Calculated properties

Compound & Symmetry & System & Functional & Remark & Result & experiment \\
\hline
monoclinic Ca$_3$FeCu$_2$O$_6$ & C2/m & - & DFT (PBEsol) & - & length of lattice vector a 8.292 Å; length of lattice vector b 5.415 Å; c-axis lattice parameter 6.282 Å; volumetric mass density 4.780 g/cc; mean nearest-neighbor separation 2.020 Å; β angle of the conventional unit cell 100.5 degrees & - \\
tetragonal Sc$_3$Ni$_2$Zn & P4/mmm & - & DFT (PBEsol) & - & length of lattice vector a 3.181 Å; c-axis lattice parameter 9.563 Å; volumetric mass density 5.451 g/cc; mean nearest-neighbor separation 2.728 Å; min. Zn–1NN distance 2.850 Å; first-shell Zn bond distance (max.) 3.238 Å & - \\
rhombohedral NiCrF$_6$ & R-3 & - & DFT (PBEsol) & not the ground state; doubtful & length of lattice vector a 4.925 Å & - \\
rhombohedral KMg$_4$Sb$_3$ & R-3m & - & HSE06 hybrid DFT & - & length of lattice vector a 4.728 Å; c-axis lattice parameter 37.89 Å; volumetric mass density 3.406 g/cc; mean nearest-neighbor separation 2.900 Å & - \\
tetragonal Ga$_2$MoWO$_8$F$_2$ & P-4m2 & - & HSE06 hybrid DFT & - & length of lattice vector a 6.771 Å; c-axis lattice parameter 4.033 Å; volumetric mass density 5.256 g/cc; mean nearest-neighbor separation 1.806 Å; min. F–1NN distance 1.934 Å; first-shell F bond distance (max.) 2.099 Å & - \\
monoclinic Mg$_2$Si$_2$PSbAs$_2$ & C2 & +1.5% equibiaxial strain in (001) & r2SCAN meta-GGA & - & length of lattice vector a 12.38 Å; length of lattice vector b 6.065 Å; c-axis lattice parameter 5.950 Å; volumetric mass density 3.426 g/cc; mean nearest-neighbor separation 2.409 Å; min. P–1NN distance 2.280 Å & - \\
orthorhombic Ti$_3$WPd$_2$ & Cmmm & pressure: 1.5 GPa & r2SCAN meta-GGA & - & length of lattice vector a 4.413 Å; length of lattice vector b 13.11 Å; c-axis lattice parameter 3.208 Å; volumetric mass density 9.665 g/cc; mean nearest-neighbor separation 2.688 Å; min. Pd–1NN distance 2.731 Å & - \\
monoclinic BaCaAg$_2$Sn$_2$ & C2 & - & r2SCAN meta-GGA & - & length of lattice vector a 9.339 Å; length of lattice vector b 8.464 Å; c-axis lattice parameter 4.922 Å; volumetric mass density 6.330 g/cc; mean nearest-neighbor separation 3.005 Å; average distance d$_{avg}$ from Ba to the 12 nearest atoms 3.513 Å & - \\
tetragonal NaLaVO$_4$ & P4/nmm & ε_[001] = -0.75%, uniaxial & r2SCAN meta-GGA & not the ground state & length of lattice vector a 3.776 Å; c-axis lattice parameter 12.55 Å; volumetric mass density 5.137 g/cc; mean nearest-neighbor separation 2.040 Å; min. O–1NN distance 1.668 Å; first-shell O bond distance (max.) 2.861 Å & - \\
BeTe & F-43m & - & r2SCAN meta-GGA & - & length of lattice vector a 5.657 Å; volumetric mass density 5.012 g/cc; mean nearest-neighbor separation 2.450 Å; d$_{min}$(Be–any atom) 2.450 Å & a = 5.627 Å (B3), density 5.09 g/cm³ \\
tetragonal CsPbI$_3$ & I4/mcm & - & HSE06 hybrid DFT & - & length of lattice vector a 8.790 Å; c-axis lattice parameter 12.88 Å; volumetric mass density 4.809 g/cc; mean nearest-neighbor separation 3.362 Å & - \\
Na3TaSe4 & I-42m & - & r2SCAN meta-GGA & - & length of lattice vector a 6.458 Å; c-axis lattice parameter 12.31 Å; volumetric mass density 3.660 g/cc; mean nearest-neighbor separation 2.583 Å; min. Na–1NN distance 2.868 Å; first-shell Na bond distance (max.) 2.936 Å & - \\
orthorhombic YInO$_3$ & Pnma & - & r2SCAN meta-GGA & - & length of lattice vector a 5.808 Å; length of lattice vector b 8.119 Å; c-axis lattice parameter 5.484 Å; volumetric mass density 6.466 g/cc; mean nearest-neighbor separation 2.166 Å; min. O–1NN distance 2.131 Å & - \\
Tl2Ga2Se3Te & R3m & +0.8% biaxial strain in the (0001) plane & r²SCAN+D3(BJ) & - & length of lattice vector a 4.052 Å; c-axis lattice parameter 49.53 Å; volumetric mass density 6.455 g/cc; mean nearest-neighbor separation 2.611 Å; min. Tl–1NN distance 2.700 Å; first-shell Tl bond distance (max.) 2.833 Å & - \\
rhombohedral La$_2$PdZnO$_6$ & R-3 & - & DFT (PBEsol) & - & length of lattice vector a 5.655 Å; c-axis lattice parameter 13.16 Å; volumetric mass density 7.456 g/cc; mean nearest-neighbor separation 2.076 Å & - \\
ScO2 & C2/m & - & HSE06 hybrid DFT & - & length of lattice vector a 6.552 Å; length of lattice vector b 3.364 Å; c-axis lattice parameter 5.742 Å; volumetric mass density 4.060 g/cc; mean nearest-neighbor separation 1.882 Å; β angle of the conventional unit cell 95.73 degrees & - \\